PBEsol predicts that monoclinic HgBr3 [C2] has an atomic volume of 35.9 Å^3/atom.

r²SCAN predicts that monoclinic Li2CdSnS3Se [Cm] has an effective mass of electrons of 0.25 m_e.

WC predicts that rhombohedral CaPdAs2O6 [R3] has an atomic volume of 14.2 Å^3/atom.

rVV10 predicts that orthorhombic AuF2 [Cmce] (+2% strain along [001], no Poisson relaxation) (remark: without LO-TO splitting) has a highest-frequency Γ mode without LO–TO splitting of 449 cm⁻¹.